Computed values

Compound & Symmetry & System & Theory & Mean lattice thermal conductivity at 300 K [W/(m K)] & Lattice thermal conductivity across the c axis at 300 K [W/(m K)] & Lattice thermal conductivity along the c axis at 300 K [W/(m K)] & Mean lattice thermal conductivity at 300 K with a single isotope of each element [W/(m K)] \\
\hline
yttrium lutetium nickel antimonide YLuNi2Sb2 & P-4m2 & 2 + 2 superlattice & DFT (PBEsol) & 6.409 & 6.937 & 5.353 & 6.496 \\